Calculated properties

MACE-MPA-0 (machine-learned potential) predicts that YNi3Cu2 [P6/mmm] (+0.75% equibiaxial strain in (0001)) has an energy relative to the unstrained cell of 1.198 meV/atom and a mean in-plane stress, positive in tension of 1.782 GPa.
PET-MAD-S 1.6 (machine-learned potential) predicts that CaMgZnAl [F-43m] has a volume of 21.2 Å³ per atom.
DFT-HSE06 gives Al2PAs [Pmc2_1] (under uniaxial strain of +0.5% in the [100] direction) a theoretical band gap of 2.42 eV.
PBEsol+SOC predicts that Mn6InGaC2 [Fm-3m] (under uniaxial strain of -2% in the [001] direction) has a net moment of 1.35 μB per atom.